Q: What does binary-encounter-Bethe (BEB) theory on Hartree-Fock orbitals with an ωB97M-V threshold give for gaseous Hf(NMe2)4 (name: tetrakis(dimethylamido)hafnium (TDMAH)) (remark: not checked against measurements; Hartree-Fock's electronic state may differ from DFT's)?
A: The peak total electron-impact ionization cross section is 35.7 Å² and the electron energy at the peak of the ionization cross section is 76 eV.

Task: estimate the binary-encounter-Bethe (BEB) theory on Hartree-Fock orbitals with an ωB97M-V threshold result for gaseous ZrCl2(OH)2 (name: dichlorodihydroxozirconium) (remark: not checked against measurements; Hartree-Fock's electronic state may differ from DFT's).
Answer: peak total electron-impact ionization cross section 13.1 Å² and electron energy at the peak of the ionization cross section 80 eV

Q: What does binary-encounter-Bethe (BEB) theory on Hartree-Fock orbitals with an ωB97M-V threshold give for gaseous GaCl2(dmp) (name: dichloro(3-dimethylaminopropyl)gallium) (remark: not checked against measurements)?
A: The peak total electron-impact ionization cross section is 23.2 Å² and the electron energy at the peak of the ionization cross section is 76 eV.

Task: estimate the binary-encounter-Bethe (BEB) theory on Hartree-Fock orbitals with an ωB97M-V threshold result for gaseous SiF2(OSiMe3) (name: difluoro(trimethylsiloxo)silicon) (remark: not checked against measurements).
Answer: peak total electron-impact ionization cross section 16.3 Å² and electron energy at the peak of the ionization cross section 84 eV